First-principles data

interstitial O at the Σ3 (112)[1-10] symmetric tilt grain boundary in fluorite CoSi2, 0.96 solute atoms per nm² by r2SCAN -> shortest O-Si contact 1.76 Å, net atomic charge of the O solute from Bader analysis -1.76 e, GB expansion along the plane normal, referenced to the clean GB -0.03 Å
RhSi (space group Pnma, No. 62), migration of the O interstitial, highest saddle point on the [010] migration path, O adjacent to 2 Si by r2SCAN -> nearest O–Si separation 1.66 Å, distance between the O atom and the closest Si site of the perfect lattice 1.25 Å, O jump distance 1.59 Å
TiSi2 (space group Fddd), interstitial O, another low site, O next to 2 Si, 1.26 Å from the nearest ideal Si site by r2SCAN -> nearest O–Si separation 1.68 Å